First-principles data

Crystal & Space group & Theory & Remark & Result \\
\hline
Sr$_2$Au$_4$ZnAgAl$_4$ & C2/m, No. 12 & DFT-LDA & - & density of states within about 0.4 eV of the Fermi level 0.332 states/eV per atom \\
Na2Ni3 & C2/m & DFT-LDA & - & density of states within about 0.4 eV of the Fermi level 1.258 states/eV per atom; spin polarisation near the Fermi level -30.58 %; largest spin moment on one atom 0.333 μB \\
CaYPt$_2$Cd & C2, No. 5 & DFT (PBEsol) & - & density of states within about 0.4 eV of the Fermi level 0.468 states/eV per atom; highest zone-centre vibration of the computed cell 231.0 cm⁻¹; energy of mixing from Ca2Pt2Cd and Y2Pt2Cd in the Immm structure 0.226 meV/atom \\
Ru$_4$NiPt$_3$P$_4$ & P$\bar{4}$3m, No. 215 & HSEsol & doubtful & density of states within about 0.4 eV of the Fermi level 0.355 states/eV per atom \\
Pt$_5$Ag$_4$ & I4/mmm, No. 139 & hybrid DFT (HSE06) & - & density of states within about 0.4 eV of the Fermi level 0.403 states/eV per atom \\
Mg3La3AlGa2Si3 & C2 & AM05 & - & density of states within about 0.4 eV of the Fermi level 0.390 states/eV per atom \\
TaNbC & Cm, No. 8 & HISS & - & density of states within about 0.4 eV of the Fermi level 0.290 states/eV per atom; energy of mixing from Nb2C and Ta2C in the P-31m structure -3.689 meV/atom \\
HfTa2C3 & P-3m1 & DFT (PBEsol) & doubtful & density of states within about 0.4 eV of the Fermi level 0.263 states/eV per atom \\